Simulation summary

Within r2SCAN+rVV10, the etch step NF3(g) → 2 F (each on 1 Sn) + NF (on 1 O) (NF3 breaking its N-F bond) on adsorbate-free rutile SnO$_2$(110) (lateral cell size: 1.29 nm²) (remark: sensitive to the slab's thickness) is found to have a scissile F–N bond length in the transition structure of 1.69 Å.